Calculations on RbAlPH [P63mc] (+1.5% biaxial strain in the (0001) plane) with r²SCAN yield a lowest optical phonon frequency at Γ (imaginary shown as negative) of 63.03 1/cm.
Calculations on Ta₂CoNi₃ intermetallic [R-3m] with HSE06 yield a speed of sound (shear waves, polycrystal) of 2.842 km s⁻¹ and an elastic-constant Debye temperature T_D of 407.8 K.